Simulation summary

| Compound | Symmetry | Theory | Result | expt. |
|---|---|---|---|---|
| monoclinic CuNb2O6 | P21/c | r²SCAN | hole mass 22° off the bc-plane normal 20 m_0; hole effective mass at 22° from the c axis 21 m_0 | - |
| 18H-SiC | - | r²SCAN | effective hole mass parallel to the ab plane 1.2 m_0; c-axis hole effective mass 5.9 m_0 | SiC (4H, P63mc): hole mass = 1.75 m_e (along c); SiC (6H, P63mc): hole mass = 0.66 m_e (in the basal plane) |
| C12H14B2F8N2 | P2_1/c | r2SCAN+rVV10 | hole effective mass along the a axis 2.1 m_0; b-axis hole effective mass 7.4 m_0 | - |
| GaBiSr2Se5 | Cmc2_1 | r2SCAN+rVV10 | hole effective mass along the a axis 0.54 m_0; c-axis hole effective mass 0.66 m_0; b-axis hole effective mass 1.6 m_0 | - |